First-principles data

We ran PBEsol on SiS2 (silicon(IV) sulfide) in C2221, no. 20 and found that its theoretical E_g is 2.5 eV.
We ran MS-PBEl on Sn4S3Se in Pmmm and found that its ΔE_f is -0.3 eV/atom.
When Cd1 P2 Sb2 Si2 Zn1 in C2, no. 5 is calculated with LDA, the atomic volume is 23 Å^3/atom.
When Al1 Ga1 Si4 Y4 in C2/m, no. 12 is calculated with r²SCAN, the atomic volume is 20 Å^3/atom.
We ran rMS-RPBEl on Sc2 Te1 in P63/mmc, no. 194 and found that its average DOS within approximately ±0.2 eV of the Fermi level is 1.813 states/eV per atom.
When F2 Fr1 K1 in R-3m, no. 166 is calculated with r2SCAN+D3(BJ), the atomic volume is 23 Å^3/atom.
We ran HSE06 on LaCo2NiCu2 in Cccm and found that its magnetization M is 0.6 μ_B/atom.
We ran HSE06 on Au3 C6 K2 Na1 in C2/m, no. 12 (remark: doubtful: it includes the strain energy of another functional's geometry) and found that its ΔH_mix relative to NaAuC2 (P4/mmm) and KAuC2 (P4/mmm) is 12.29 meV atom⁻¹.
When Cd1 Mg2 Te4 Zn1 in P-4m2, no. 115 is calculated with r²SCAN, the unit cell dimension a is 4.517 angstrom, the c is 12.86 angstrom, the D_calc is 4.662 g/cm³ and the mean nearest-neighbour distance is 2.754 angstrom.
When CdGeBi2 in I-42d is calculated with LDA, the average DOS within approximately ±0.2 eV of the Fermi level is 0.147 states/eV per atom.
When Rh1 Ru2 Ta1 in I-4m2, no. 119 is calculated with MS1, the ΔE_f is -0.3 eV/atom.
When Al1 Cu1 Ru2 in P4/mmm, no. 123 is calculated with PET-OMAD-S (machine-learned potential), the bulk modulus is 216 GPa.